{"formula": "La3Ir2Si2", "sg": "Cmcm", "xc": "r²SCAN", "absorption of a small sphere in water (400 to 700 nm) [μm²/μm³]": 14, "absorption of a small sphere in water (700 to 1350 nm) [μm²/μm³]": 6.2}
{"formula": "YAg2Sn2", "sg": "P4/nmm", "xc": "r²SCAN", "resistivity times mean free path along worst axis [×10⁻¹⁶ Ω m²]": 106}
{"formula": "CeAg3Cl8", "sg": "R-3m", "xc": "r2SCAN+rVV10", "volume [Å³/atom]": 25.2}
{"formula": "HfMn4Al", "sg": "F-43m", "xc": "r²SCAN", "mean Bader basin volume (Hf) [Å³]": 14.7, "mean Bader basin volume (Mn) [Å³]": 14.5, "mean Bader basin volume (Al) [Å³]": 13.5}
{"formula": "Sr2CuF6", "sg": "Pba2", "xc": "r2SCAN+U", "electrons per atom (filled shells, Cu 3d)": 9.1, "band centre from the valence band top (filled shells, Cu 3d) [eV]": -2.43, "electrons per atom (filled shells, F 2p)": 5.8, "band centre from the valence band top (filled shells, F 2p) [eV]": -1.90}
{"formula": "Rb6AuI3Br2", "sg": "C2/m", "xc": "r2SCAN+rVV10", "nearest neighbours (Rb–Br) [Å]": 3.45, "nearest neighbours (Rb–Au) [Å]": 3.47, "nearest neighbours (Rb–I) [Å]": 3.61}
{"formula": "Hf5Rh6Pd", "sg": "Immm", "xc": "r²SCAN", "states at Fermi level with spin-orbit coupling [per eV per atom]": 0.45}
{"formula": "VFeCoIr", "sg": "Pmmm", "xc": "r²SCAN", "volume [Å³/atom]": 12.5}
{"formula": "sodium thioarsenate (Na3AsS4)", "sg": "P-42_1c", "xc": "r²SCAN", "electron mass (in the ab plane) [m_e]": 0.67, "electron mass (along c) [m_e]": 0.64}
{"formula": "2H-tantalum diselenide", "xc": "r2SCAN+rVV10 shifted to the HSE06 gap", "refractive index at long wavelengths": 4.57, "electronic permittivity": 20.9, "refractive index at 589 nm": 2.89, "birefringence at long wavelengths": 1.917, "birefringence at 589 nm": 0.416, "onset of direct absorption at 1 per μm [eV]": 0.57}
{"formula": "LaFe2Si", "sg": "R-3m", "xc": "r²SCAN", "mean Bader charge (La) [e]": 1.38, "mean Bader charge (Fe) [e]": -0.39, "mean Bader charge (Si) [e]": -0.59}
{"formula": "KCeBr3", "sg": "C2/m", "xc": "r2SCAN+U", "mean Bader charge (K) [e]": 0.85, "mean Bader charge (Ce) [e]": 1.48, "mean Bader charge (Br) [e]": -0.78}
{"formula": "C4H12N2O13Sr2", "sg": "P-1", "xc": "r2SCAN+rVV10", "mean Bader charge (Sr) [e]": 1.70, "mean Bader charge (C) [e]": 0.82, "mean Bader charge (O) [e]": -0.96, "mean Bader charge (N) [e]": 0.89, "mean Bader charge (H) [e]": 0.34}
{"formula": "K2VSe2S", "sg": "P-1", "xc": "r2SCAN+rVV10", "formation energy [eV/atom]": -1.29}
{"formula": "La2Au3Zn2", "sg": "Cmcm", "xc": "r²SCAN", "width of hyperbolic range [eV]": 0.00, "mean interband ε2 from 800 to 2500 nm": 50}
{"formula": "Ca2Ag3Ge", "sg": "Fmmm", "xc": "r²SCAN", "colour CIELAB (L*)": 81, "colour CIELAB (a*)": 5, "colour CIELAB (b*)": -1, "colour CIELAB (C*)": 5}
{"formula": "LaGeSi", "sg": "Imma", "xc": "r²SCAN", "unscreened plasma energy of free electrons [eV]": 4.70, "least unscreened plasma energy over polarisations [eV]": 4.64, "lowest plasmon [eV]": 14.25, "plasmonic quality −ε1/ε2 at 633 nm": 0.30, "sunlight absorbed by an opaque piece [%]": 39, "daylight through a 10 nm film [%]": 29}
{"formula": "Sr8AuZn2", "sg": "P-1", "xc": "r²SCAN", "sizes of spin moments (with spin-orbit coupling, Zn) [μB]": 0.17}
{"formula": "RbAsClF3", "sg": "P-1", "xc": "r2SCAN + SOC", "valence spin splitting [meV]": 0.00, "valence spin splitting coefficient α [eV Å]": 0.00, "conduction spin splitting [meV]": 0.00, "conduction spin splitting coefficient α [eV Å]": 0.00}
{"formula": "CH2HgN5", "sg": "P21/c", "xc": "r2SCAN + SOC", "valence spin splitting [meV]": 0.00, "valence spin splitting coefficient α [eV Å]": 0.00, "conduction spin splitting [meV]": 0.00, "conduction spin splitting coefficient α [eV Å]": 0.00}
{"formula": "CoGa4", "sg": "R-3m", "xc": "r²SCAN", "reflectance (450 nm) [%]": 67, "reflectance (550 nm) [%]": 65, "reflectance (633 nm) [%]": 63, "reflectance (650 nm) [%]": 63}
{"formula": "alpha-tetraphosphorus tetrasulfide", "xc": "r2SCAN+rVV10", "hole mass (at 10° from a) [m_e]": 0.83, "hole mass (along b) [m_e]": 1.3, "hole mass (at 10° from the normal to the ab plane) [m_e]": 3.2}
{"formula": "MnNiPtZn", "sg": "I-4m2", "xc": "r²SCAN", "magnetic moment [μB/atom]": 0.00}
{"formula": "Li2IrSi3", "sg": "P63/mmc", "xc": "r²SCAN", "states at the Fermi level [per eV per atom]": 0.24}
{"formula": "LaMg2Bi2", "sg": "P-3m1", "xc": "r2SCAN+rVV10", "nearest neighbours (Mg–Bi) [Å]": 2.89, "nearest neighbours (La–Bi) [Å]": 3.37}
{"formula": "Sc3Pu(BO3)4", "sg": "C2", "xc": "HSE", "theoretical least direct gap [eV]": 3.62}
{"formula": "Pd14ZnAl", "sg": "P4/mmm", "xc": "r²SCAN", "electrons per atom (filled shells, Pd 4d)": 9.3, "band centre from the Fermi level (filled shells, Pd 4d) [eV]": -2.59, "electrons per atom (filled shells, Zn 3d)": 10, "band centre from the Fermi level (filled shells, Zn 3d) [eV]": -6.98, "electrons per atom (filled shells, Al 3p)": 2.0, "band centre from the Fermi level (filled shells, Al 3p) [eV]": -3.94}
{"formula": "Sr5Pd2Ge", "sg": "I4/mcm", "xc": "r²SCAN", "resistivity times mean free path along worst axis [×10⁻¹⁶ Ω m²]": 40.9, "spin polarisation of current [%]": -10}
{"formula": "BaCu2Zn2", "sg": "C2/c", "xc": "r²SCAN", "states at the Fermi level [per eV per atom]": 0.49}
{"formula": "ZrCo4Zn8", "sg": "I4/mmm", "xc": "r²SCAN", "interband ε2 (3 eV)": 14, "interband ε2 (5 eV)": 8.2}
{"formula": "K2TlMnI6", "sg": "P1", "xc": "r2SCAN+U+rVV10", "sizes of spin moments (with spin-orbit coupling, Mn) [μB]": 4.50, "net spin moment (with spin-orbit coupling) [μB per formula unit]": 4.16}
{"formula": "Gd2CoSiI2", "sg": "P3m1", "xc": "r2SCAN+rVV10", "theoretical band gap [eV]": 0.00}